DFT results

When the band of the O-H stretch of OH bonded to Si (one mode per cell) at the reacting site before the step O-SiMe3* + GaMe3 → O-GaMe2* + SiMe4 (earlier: SiMe3(NMe2) binds at O-H and loses NMe2 as HNMe2) on α-cristobalite SiO2(101) with 4.9 single silanols per nm² (1.6 nm² cell) is calculated with r²SCAN+rVV10 (remark: such values missed their lab check in r2SCAN+rVV10), the harmonic wavenumber is 3783 cm-1, the anharmonic wavenumber (Morse estimate) is 3594 cm-1 and the harmonic wavenumber with D in place of H is 2755 cm-1.